- Hf2Zr3TiC2N4 (Amm2): PBEsol (remark: doubtful: the k-mesh, or the interpolation on it, may be too coarse) density of states within about 0.4 eV of the Fermi level 0.289 states/eV per atom
- fluorite-type cobalt disilicide (Fm-3m, #225), neutral interstitial cobalt, 24-atom simulation cell: PBEsol largest shift of a host atom 0.092 Å
- GeSi5 (P3m1), (11-20) surface, 5.9 Å film, hydrogen-capped: PBE ionization potential 4.84 eV
- OsRhAl$_{2}$(110) surface (Fm-3m, #225), 12.7 Å thick film: PBE density of states within about 0.2 eV of the Fermi level 0.535 states/eV per atom
- InAl$_{2}$PAs$_{2}$ (Cm, #8): PBEsol bulk modulus 71 GPa
- B19 WIr(100) surface, 6.7 Å thick film: PET-OMAD-S (machine-learned potential) surface energy 2.95 J/m²
- WSSe (R3m, #160), sheet, 2 monolayers: PBE+D3(BJ) (remark: doubtful) electron affinity 4.57 eV
- W$_{2}$SSe$_{2}$Te (P3m1, #156), bromine incorporated on the selenium sublattice (site 3 of 4), Br doping level: 25%: HSE06 (remark: doubtful) net spin moment of the cell 0.114 μB, largest spin moment on one atom 0.065 μB
- Pb3GeSi3C5 (P3m1), neutral Ge-on-Pb antisite (site 2 of 3), 36-atom cell, from the pure elements: LDA (remark: doubtful: it includes the strain energy of another functional's geometry) defect formation energy -1.40 eV
- Si (elemental silicon) (Cmcm, #63), neutral monovacancy (site 2 of 2), 32-atom simulation cell, +1% equibiaxial strain parallel to (11-20): HSE06 theoretical widest gap near the Fermi level 1.217 eV, theoretical gap between filled and empty levels 1.217 eV [expt.: undoped Si (cubic, Fd-3m): band gap = 1.12 eV (298 K)]
- 1T-stannic sulfide, (0001) biaxial strain, ε$_{∥}$ = -2.4%: PBE+D3(BJ) lattice constant a 3.579 Å, lattice constant c 5.899 Å [expt.: unstrained SnS2 (CdI2 type, P-3m1): a = 3.644 Å (single crystal)]
- Sn$_{5}$Ge$_{2}$Si$_{3}$ (R3m, #160): r2SCAN+SOC density of states within about 0.4 eV of the Fermi level 0.127 states/eV per atom